First-principles data

1. Cs3Rb3Cl2Br4 (space group C2): PBEsol one-third of the trace of the high-frequency dielectric tensor 2.579, mean long-wavelength refractive index 1.606
2. AgSbO2 (space group C2/c): PBEsol+D3(BJ) one-third of the trace of the high-frequency dielectric tensor 6.083, mean long-wavelength refractive index 2.466
3. InCd2NaSe3S (space group Cm): PBEsol (remark: doubtful) one-third of the trace of the high-frequency dielectric tensor 6.340, mean long-wavelength refractive index 2.518
4. Bi3YO2S4 (space group Cm): r2SCAN one-third of the trace of the high-frequency dielectric tensor 9.806, mean long-wavelength refractive index 3.131